## gallium arsenide (GaAs) (P63/mmc)
PBE+D3(BJ) results
minimum optical phonon frequency ω_min at the Γ point (imaginary modes negative): 95.05 cm-1